At the HSE06//r²SCAN+rVV10 level, initially bare tetragonal SrTiO3(001), TiO2-ended, after adsorbing 0.8 HBr per nm² (1.21 nm² cell) shows a HOMO level of the slab's upper half relative to vacuum of -7.13 eV and a LUMO energy of the top half of the slab with respect to the vacuum level of -4.01 eV.